| Crystal | System | Theory | Remark | Stable charge with the Fermi level at the VBM of β-Ga2O3 [e] | Stable charge with the Fermi level at the CBM of β-Ga2O3 [e] |
|---|---|---|---|---|---|
| vacant oxygen site near the boundary between amorphous SiO2 and the (-201) face of β-phase Ga2O3 | site in the amorphous SiO2 film, 4.2 Å off interface 2, CN = 2 (Si) | TASK | one site in one model; shallow levels aren't counted | 2 | 0.00 |